{"formula": "reaction Co(acac)3* + H* → Co(acac)2* + Hacac* on Co/Si-terminated CoSi(100) precovered with 10.2 H per nm²", "case": "1.56 nm² cell, Hacac: acetylacetone (enol), acac: acetylacetonate", "xc": "harmonic transition-state theory on r2SCAN+rVV10//rev-vdW-DF2", "remark": "the same calculation in rev-vdW-DF2 missed its lab check on clean surfaces' barriers; the energy of spin polarization is rev-vdW-DF2's; the barrier may be too low, as DFT didn't follow the whole path; DFT didn't follow the whole path; the slab's lower magnetic state isn't used; may be too fast, as any rise to the separated fragments isn't counted", "log10 of the forward rate coefficient in s⁻¹ per surface site at 200 °C, for unit coverages of the reactants": 2.3, "log10 of the forward rate coefficient in s⁻¹ per surface site at 300 °C, for unit coverages of the reactants": 3.7, "log10 of the forward rate coefficient in s⁻¹ per surface site at 400 °C, for unit coverages of the reactants": 4.7}
{"formula": "amorphous Ga-Zn oxide (Ga:Zn = 1:1)", "case": "Zn atom (bonded to 3 O; 3.72 Å from the defect) at an O vacancy (charge +2; the missing O was bonded to 1 Ga and 2 Zn; nearest metals Ga at 2.3 Å, Zn at 2.4 Å, Zn at 2.9 Å, Ga at 2.9 Å and Ga at 3.1 Å)", "xc": "HSE06 on r2SCAN geometries", "remark": "such values missed their lab check; a learned potential made the glass", "C_Q(⁶⁷Zn) [MHz]": 48.3}
{"formula": "α-cristobalite SiO2(101) surface with 4.9 single silanol groups/nm²", "case": "reaction O-Ta(NtBu)(NEtMe)2* + H2O → O-Ta(NtBu)(NEtMe)(OH)* + HNEtMe (co-reactant's ligand exchange; following O-H* + Ta(NtBu)(NEtMe)3 → O-Ta(NtBu)(NEtMe)2* + HNEtMe; the grafted Ta is bonded to one O of the surface), calculated in a cell of 1.63 square nanometers", "xc": "transition-state theory on HSE06-D3(BJ)//r2SCAN+rVV10", "remark": "r2SCAN+rVV10 missed its lab check on barriers; a higher saddle may lie on the way; a lower path may exist; the products lie above the transition state; the reference surface relaxed to a lower form", "log10 of the gas-surface reaction rate per available site (s⁻¹) at a reactant partial pressure of 1 Torr and 100 °C": 1.7, "log10 of the gas-surface reaction rate per available site (s⁻¹) at a reactant partial pressure of 1 Torr and 200 °C": 1.4, "log10 of the gas-surface reaction rate per available site (s⁻¹) at a reactant partial pressure of 1 Torr and 300 °C": 1.3, "log10 of the gas-surface reaction rate per available site (s⁻¹) at a reactant partial pressure of 1 Torr and 400 °C": 1.2, "log10 surface reaction rate constant (s⁻¹, from the adsorbed state, 100 °C)": 4.3, "log10 surface reaction rate constant (s⁻¹, from the adsorbed state, 200 °C)": 5.8}
{"formula": "h-BN", "sg": "P6_3/mmc", "case": "Be–N defect pair (BeB–NB), at the measured lattice, charge 0, spin 1/2, about Cs symmetry, nucleus: N with 3 B at 1.43 to 1.44 Å, 2.89 Å from the atom with the most spin", "xc": "HSE06 hybrid DFT", "smallest-magnitude principal value of the ¹⁴N hyperfine tensor [MHz]": -0.35, "intermediate-magnitude principal value of the ¹⁴N hyperfine tensor [MHz]": -0.72, "largest-magnitude principal component of the nitrogen-14 hyperfine interaction [MHz]": 4.55, "core-polarization correction to the ¹⁴N Fermi-contact hyperfine coupling [MHz]": -1.77}